First-principles data

Crystal, Space group, Method, Conduction-band effective mass [m_0]
Bi4 O3 Te3, R3m, r²SCAN+D3(BJ), 0.23